Calculations on antifluorite Rb$_2$O with PBE yield a polycrystalline shear modulus in the Voigt-Reuss-Hill approximation of 7.68 GPa, a Young's modulus (Voigt–Reuss–Hill average) of 20.71 GPa, an elastic stiffness constant C$_{11}$ of 55.32 GPa, an elastic stiffness constant C$_{12}$ of 6.46 GPa and an elastic stiffness constant C$_{44}$ of 2.59 GPa.